Crystal; Case; Method; Remark; d(Si–F) of the new bond in the product [Å]; d(N–H) of the new bond in the product [Å]
β-Si3N4(0001) with 6.0 F and 6.0 NH per nm²; etch step (*N)2(*NH)SiF + HF(g) + HF(g) → (*N)(*NH)SiF2 + *NH + HF(g) (HF breaking the Si-N back bond (to *N), with a second HF as the proton's relay), 1.50 nm² cell; r²SCAN+rVV10; the product has a lower form; 1.59; 1.01